Computed values

According to HSE06 hybrid DFT, a (010) slab of Pb2Cd2S3Te in Cm, No. 8 (4.1 Å film) has an IP of 5.78 eV.
At the optB88-vdW level, Ca2Rh3Pt in R-3m shows an electronic density of states near the Fermi level (within about 0.4 eV) of 0.852 states/eV per atom.
At the HSE06 hybrid DFT level, Sc incorporated on the Ba sublattice (6-fold site) in palmierite-type Ba3P2O8 (8.33% Sc) shows a lattice parameter a of 5.600 Å, a length of lattice vector c of 20.85 Å and a change in average atomic volume of -1.906 %.
According to mTASK, a sheet of Mo2SSe2Te in Cm (2 layers) (remark: doubtful) has an electron affinity (EA) of 3.67 eV.
According to HSE06 hybrid DFT, V substituting for Hf in HfO2 in P42/nmc (25% V) (remark: doubtful) has a change in average atomic volume of -1.821 %.
At the DFT (PBEsol) level, Fr2MgSe2 in Ibam, No. 72 shows a V/N of 37.6 Å³/atom.
At the r2SCAN+D3(BJ) level, In2Ga2Se5Te in Cm, No. 8 shows an average electron effective mass of 0.14 m0.
According to DFT (PBEsol), Cs2RuCl2Br4 in I4/mmm, No. 139 has an electronic density of states near the Fermi level (within about 0.4 eV) of 0.465 states/eV per atom, a degree of spin polarisation around E_F of -86.20 % and a largest atomic spin magnetic moment of 1.298 μB.